formula  space group  method  remark  mixing enthalpy with respect to R3m HgSe and R3m HgTe [meV/atom]
Hg3TeSe2  Pm  DFT-LDA  doubtful: it includes the strain energy of another functional's geometry  10.68